Computed values

Calculations on gaseous ZnEt(NEt2) (name: (diethylamido)(ethyl)zinc) with ωB97M-V//ωB97X-D3(BJ) (remark: not checked against measurements; the ion is at best metastable) yield an adiabatic electron affinity of -0.41 eV and a vertical photodetachment energy of the anion of 0.63 eV.
With ωB97X-D3(BJ), we obtain for the gas-phase reaction MoOF4 + Si(NH2)(OSiH3)3 → MoO(NHSi(OSiH3)3)F3 + HF (second reactant: a molecular model of an amino group on oxide; surface modeled: silicon oxynitride) a Mo–F interatomic distance for the bond that reacts in the first reactant of 1.84 Å, a Mayer bond order (MBO) of the reactive Mo–F bond in the first reactant of 0.90, a Hirshfeld atomic charge on molybdenum in reactant 1 of 1.13 e, a d(H–N) of the reacting bond in the second reactant of 1.01 Å and a Mayer bond order of the reacting H-N bond in the second reactant of 0.93.
With RPBE-D3//r²SCAN+rVV10, we obtain for F/Ge(100)-(2×1) (atomic adsorption, each dimer precovered with one SH and one H, all SH on one side of the row) (coverage 0.78 per nm²) (remark: not checked against measurements; a bond of the surface opens) an adsorption energy, negative when adsorption is favourable of -3.34 eV and an adsorption energy relative to ½ F$_{2}$ of -2.36 eV.
With HSE06 hybrid DFT, we obtain for a N monovacancy in h-BN (at the measured lattice, charge 0, spin 1/2, about Cs symmetry, nucleus: N with 3 B at 1.44 to 1.45 Å, 3.94 Å from the atom with the most spin, mean of 2 alike) a ¹⁴N Fermi contact hyperfine constant of 0.75 MHz, an axial part b of the ¹⁴N hyperfine interaction (A∥ = a$_{iso}$ + 2b) of 0.25 MHz, a ¹⁴N NQCC of -0.08 MHz, a spin density integrated over the atom's Voronoi cell of 0.005 electrons and an atomic p spin population ρ$_{p}$ (PAW sphere) of 0.002 electrons.
With r2SCAN meta-GGA, we obtain for F trapped at a vacancy of Al in Ni3Al (Pm-3m) (F next to 1 Al and 2 Ni, one Ni atom moved from its own site to a site of Al, including the vacancy's formation, F taken from F2 gas, removed Al referred to the pure element) (remark: not checked against measurements; run without spin, though r2SCAN would give the crystal moments) a solution energy E$_{sol}$ excluding zero-point energy of 2.18 eV and an E$_{sol}$ (with ZPE) of 2.19 eV.
With HSE06 + transition-state theory with a kT/h prefactor, we obtain for normal Si-Si bond near the interface between Si(001) and SiO$_{2}$ (0.2 Å into the amorphous SiO2 from interface 2, total charge 0, reaction: Si-Si + H2 → Si-H + H-Si) (remark: one path at one site in one model; a route with other bond changes is lower; not checked against measurements) a log10 of the zero-point-energy-corrected forward reaction frequency in Hz (s⁻¹) at 125 °C of -18.2, a log10 of the zero-point-energy-corrected forward reaction frequency in Hz (s⁻¹) at 400 °C of -5.3, a log10 k_−1 (k_−1 in s⁻¹, reverse step, ZPE-corrected) at 125 °C of -13.3 and a log10 k_−1 (k_−1 in s⁻¹, reverse step, ZPE-corrected) at 400 °C of -2.3.
With optB86b-vdW on r²SCAN geometries, we obtain for Cu on Ta's site in Ta (P42/mnm) (the lowest of the inequivalent sites) (remark: not checked against measurements) a solution energy of Cu relative to bulk Cu of 0.20 eV.
With r²SCAN+rVV10, we obtain for Cl2 adsorbed on Si(111), with one H on each top Si atom (coverage 0.87 per nm², intact) (remark: at best metastable, as a reacted form is lower in r2SCAN+rVV10) a net atoms-in-molecules (Bader) charge on the adsorbate of -0.11 e and a vacuum level shift ΔE$_{vac}$ due to adsorption of 0.24 eV.
Calculations on one HF molecule in amorphous SiO2 with one OH group to six Si (modelled as Si36O75H6) with r²SCAN+rVV10 (remark: not checked against measurements; the glass is a bond-switching model; in some cells a lower path may be missing) yield a median permeation activation energy E$_{P}$ (5 cells, maximum along the most favorable pathway through the glass, measured from the free gas) of -0.04 eV, a ZPE-corrected permeation barrier (highest point on the lowest-barrier path through the glass, relative to the free gas, median of 5 cells) of 0.04 eV, a median diffusion activation energy E$_{D}$ (5 cells, maximum along the most favourable pathway through the glass, measured from the most stable site) of 0.63 eV and a ZPE-corrected E$_{a}$ for diffusion (energy maximum on the lowest-barrier route through the amorphous solid, relative to the deepest site, median of 5 cells) of 0.64 eV.
With r2SCAN meta-GGA, we obtain for nitrogen substituting for oxygen in amorphous indium gallium zinc oxide (In:Ga:Zn = 5:1:6) (mean over sites) (remark: a learned potential made the glass; not checked against measurements, and a related check on crystals missed; the RPA puts such levels lower in energy) a (1-/1+) level's depth below the conduction band minimum of 0.32 eV.
Calculations on a Cl atom (in Cl3HHfLaO2; bonded to Hf and La) of the adsorbed product of the step La-O-H* + HfCl4 → La-O-HfCl3* + HCl (earlier: LaCp3 binds at O-H and loses Cp as CpH, then H2O replaces the grafted group's Cp with OH, releasing CpH (twice)) on (101) surface of α-cristobalite SiO$_{2}$ with a single-silanol density of 4.9 nm⁻² (coverage 0.61 per nm²) with r²SCAN+rVV10 (remark: the product may have lower forms) yield a r(Cl-Hf) of 2.46 Å, a r(Cl-La) of 3.04 Å and a height relative to the topmost heavy atom of the surface before adsorption of 3.3 Å.
Calculations on the second intermediate in the aqueous cleavage of the Si-N bond of Si(CH3)2(NH2)-NHSiH3 (a cluster model of SiCN) by HF with H3O⁺ (3 further explicit waters, etchant at 1 mol/L, its parts already together, associative path; at this point: adduct) with ωB97M-V/SMD//B3LYP-D4 yield a WBI of the Si–N bond to the leaving group of 0.41, a q$_{IAO}$(central Si) of 1.64 e, a leaving-nitrogen IAO charge of -0.94 e and a Wiberg bond order (WBO) of the new silicon–fluorine bond of 0.57.
With rev-vdW-DF2//r²SCAN+rVV10, we obtain for SiF$_{4}$ on clean MgO(100) (coverage 0.71 per nm², intact) (remark: not checked against measurements) an adsorption energy, negative when adsorption is favourable of -1.49 eV.
Calculations on Ru$_{9}$Zn$_{7}$Sb$_{8}$ (Fm$\bar{3}$m, no. 225) (r2SCAN structure) with r²SCAN + spin-orbit coupling + Boltzmann transport with a constant mean free path (remark: the same calculation in r2SCAN missed its lab check; the mean Hall coefficient's sign depends on the scattering that is assumed) yield a low-field Hall coefficient R$_{0}$ at T = 295 K of 2.45 ×10⁻¹⁰ m³/C.
Calculations on a parallel-oriented WS$_{2}$ bilayer during a lateral shift of its top layer from AbA BcB to AbA CaC stacking (sites lettered from the bottom, anions in capitals) with rev-vdW-DF2 (remark: not checked against measurements; sensitive to the choice of valence shells) yield an interlayer cohesive energy of 22.25 meV/Å², a sliding energy barrier of 15.34 meV per unit cell, an area-normalised energy barrier to interlayer sliding of 1.762 meV/Å² and a τ$_{max}$ for interlayer sliding of 488 MPa.
Calculations on an O atom (neighbours Zn at 1.96 Å (which has 4 O), Zn at 1.97 Å (3 O), Ga at 2.11 Å (5 O), In at 2.19 Å (6 O); 3.38 Å from the defect) at an O vacancy holding one H (charge -1; as H on metal; the missing O was bonded to 1 In, 1 Ga and 2 Zn; nearest metals Ga at 1.9 Å, Zn at 2.1 Å, In at 2.3 Å, Ga at 2.4 Å and Zn at 2.5 Å) in a-InGaZnO$_{4}$ obtained at a quenching rate of 270 K ps⁻¹ with LAK ΔSCF on r²SCAN geometries (remark: not checked against measurements; a learned potential made the glass; metals trap two of the electrons, and in HSE06 such forms are almost never as stable as charge +1; without the cell's charged background, about 0.2 eV higher per unit of positive charge) yield an O 1s chemical shift in binding energy, referenced to the average of all O sites in the defect-free film of 0.01 eV.
Calculations on SiCl overlayer on CsCl-structured RuSi(110) with both Ru and Si exposed (0.97 nm² cell) with rev-vdW-DF2 yield a work function at an adsorbate density of 1.0 nm⁻² of 5.07 eV, an average Bader charge per adsorbate at a coverage of 1.0 nm⁻² of 0.44 e, a work function at an adsorbate density of 3.1 nm⁻² of 4.98 eV, an average Bader charge per adsorbate at a coverage of 3.1 nm⁻² of 0.44 e, a work function at an adsorbate density of 4.1 nm⁻² of 5.36 eV and an average Bader charge per adsorbate at a coverage of 4.1 nm⁻² of 0.20 e.
With LDA on r²SCAN+rVV10 geometries, we obtain for a freestanding (111)-oriented ZrO$_{2}$ thin film 5 cation layers thick, cut from the ferroelectric orthorhombic Pca2_1 phase (polar axis c, with 2 H2O taken up on each face per 46 Å² cell) (remark: not checked against measurements; it may have no barrier to the lower form; sensitive to the arrangement of H; only metastable) a vacuum level offset ΔE$_{vac}$ (positive polar face minus negative polar face) of -1.16 eV.
With ωB97M-V//ωB97X-D3(BJ), we obtain for the gas-phase DI channel e⁻ + PH(NH$_{2}$) → 2e⁻ + P(NH$_{2}$)⁺ + H (remark: not checked against measurements; a structure keeps a stray imaginary mode) a thermodynamic energy threshold E$_{thr}$ at 0 K of 10.64 eV.
Calculations on nitrogen substituting for oxygen in amorphous indium gallium zinc oxide (In:Ga:Zn = 4:2:3) (at an O site originally bonded to Ga at 1.83 Å, Zn at 2.03 Å, In at 2.18 Å) with HSE06 hybrid DFT (remark: a learned potential made the glass; not checked against measurements, and a related check on crystals missed; the RPA puts such levels lower in energy; one site in one model) yield a (1-/1+) level's depth below the conduction band minimum of 0.51 eV.
With r²SCAN ΔSCF on r²SCAN+rVV10 geometries, we obtain for a surface Hf atom (bonded to 6 O; 0.9 Å below the adsorbate-free surface's top heavy atom) beside reacted HCl (split into Cl (on Hf) and H (on O)) on HfO$_{2}$(001) (monoclinic, clean surface) (coverage 0.95 per nm²) (remark: its lab check passed, but had no case like this; the surface is metastable, as it has a lower form; other products may be lower; less sure for a transition metal in a compound) a Hf 4f7/2 relative binding energy (substrate line set to zero) of 0.04 eV, a Hf 4f7/2 initial-state shift vs. the substrate line of -0.15 eV and a final-state contribution to the Hf 4f7/2 core-level shift relative to the substrate peak of 0.19 eV.
Calculations on a C dangling bond (three Si back bonds) near the interface of SiO$_{2}$ with the polar faces of 4H-SiC (0.8 Å into the 4H-SiC from interface 2, the C face, (000-1), of 4H-SiC against SiO2, total charge 0, reaction: C• + H2 → C-H + H) with LC-ωPBE (remark: one path at one site in one model; the same calculation in HSE06 missed its lab check) yield a barrier for the forward reaction of 0.20 eV.
With scalar-relativistic CCSD(T), we obtain for a pair of neutral Sc and Nb atoms in vacuum (lowest electronic state found, relative to the separate atoms) (remark: not checked against measurements) a pair interaction energy at an interatomic distance of 0.9 Å of 187.6 eV, a pair interaction energy at an interatomic distance of 1 Å of 118.2 eV, a pair interaction energy at an interatomic distance of 1.1 Å of 74.53 eV, a pair interaction energy at an interatomic distance of 1.2 Å of 46.80 eV, a pair interaction energy at an interatomic distance of 1.3 Å of 28.68 eV and a pair interaction energy at an interatomic distance of 1.4 Å of 16.84 eV.
Calculations on Ru substituting for Al at the Σ3 (112)[1$\bar{1}$0] symmetric tilt grain boundary in IrAl with the CsCl structure (substituting on the most compressed Al site, one solute atom per 0.88 nm²) with r2SCAN meta-GGA (remark: not checked against measurements) yield a segregation energy from substitutional solution in the IrAl bulk (negative when the solute is bound) of -0.15 eV.
Calculations on AsH$_{3}$ on bare beta-Ga$_{2}$O$_{3}$(010) (coverage 0.73 per nm², reacted: split into AsH2 (on Ga) and H (on O), 1 As-H bond opened) with rev-vdW-DF2//r²SCAN+rVV10 (remark: not checked against measurements; the surface is metastable, as it has a lower form; other products may be lower) yield a reactive chemisorption energy, gas-phase reference (negative = exothermic) of -2.03 eV.
With PBE0-D3(BJ) on r²SCAN+rVV10 geometries, we obtain for one Ne atom in hydrogenated a-SiC containing 42 atom % H (Si$_{40}$C$_{44}$H$_{60}$ supercell) (at one cell's lowest site, centred 2.37 Å from the nearest atom of the undisturbed glass, closest contact Ne to H 2.42 Å) (remark: not checked against measurements; the glass is a bond-switching model) a solution energy (relative to the free gas, negative if bound) of -0.02 eV.
Calculations on an ordered monolayer of the phosphonic acid C4H11O3P (R-PO(OH)2 → RPO3H* + H*, R = butyl, H* on a surface anion) on bare α-Al$_{2}$O$_{3}$(0001) slab (3.41 molecules per nm², 2 per cell) with BEEF-vdW on rev-vdW-DF2 geometries (remark: not checked against measurements; protons moved, so the layer isn't quite the equation's product; includes a rearrangement of the surface) yield a ΔE$_{rxn}$ per molecule (vs uncoated surface + gas, negative if favourable) of -3.32 eV.
With r²SCAN on PBEsol geometries, we obtain for substitutional Cu (Al site) at the 1/2⟨110⟩ dislocation of 60° character in Al (Fm$\bar{3}$m, no. 225) (Burgers vector 1/2⟨110⟩, line along ⟨110⟩, glide plane (111), one defect per 8.5 Å of line) (remark: this method missed its lab check) a dislocation binding energy E$_{b}$ (E$_{b}$ > 0 means attraction) of 0.21 eV.
Calculations on 4L-MoS$_{2}$ (AbA/CaC/AcA/CaC) (sites lettered from the bottom, anions in capitals) with HSE06 on r²SCAN+rVV10 geometries (remark: not checked against measurements) yield a VBM at Γ relative to the vacuum level above of -5.782 eV, a fraction of the VBM probability density in layer 1 from the bottom of 15 %, a fraction of the VBM probability density in layer 2 from the bottom of 43 %, a fraction of the VBM probability density in layer 3 from the bottom of 34 %, a fraction of the VBM probability density in layer 4 from the bottom of 8 % and a CBM energy at the K point referenced to the top-surface vacuum level of -4.215 eV.
With ωB97M-V//ωB97X-D3(BJ), we obtain for the gas-phase dissociation SnMe3(NCO) → SnMe3 + NCO (remark: not checked against measurements) a bond strength (BDE, 0 K) of 4.18 eV.
Calculations on H atom transfer from adsorbed CH$_{3}$CH$_{2}$CHC to the Si-terminated Mo$_{3}$Si(110) surface, leaving CH$_{3}$CHCHC* with r²SCAN+rVV10//rev-vdW-DF2 (remark: not checked against measurements) yield a reaction energy with each species adsorbed separately of 0.18 eV.
Calculations on water-induced Si–N bond scission in aqueous Si(NH$_{2}$)$_{3}$-N(CH$_{3}$)SiH$_{3}$ (a molecular model of SiCN) (3 further explicit waters, in pure water, associative path) with ωB97M-V/C-PCM//B3LYP-D4 (remark: this method missed its lab check) yield a Gibbs energy ΔG at 25 °C of the third intermediate (an adduct) referenced to infinitely separated reactants of 72.8 kJ mol⁻¹, a ΔG(isolated reactants → Si–N cleavage TS4) at 25 °C of 81.4 kJ mol⁻¹ and a Gibbs free energy of the product complex relative to the separated reactants at 25 °C of -32.8 kJ mol⁻¹.